compound & case & method & Cd-Se Wiberg bond order (bond to the leaving group) & intrinsic atomic orbital charge on the central Cd [e] & intrinsic atomic orbital charge on the leaving Se [e] \\
\hline
second intermediate formed as aqueous Br2 oxidizes the Cd-Se bond of Cd(OH)(H2O)2-SeH (cluster model of CdSe) & 3 further explicit waters, etchant at 1 mol/L, multistep oxidation; at this point: with the bond whole and no new group other than water on the metal after the oxidant has split & ωB97M-V/SMD//B3LYP-D4 & 0.12 & 1.54 & 0.09 \\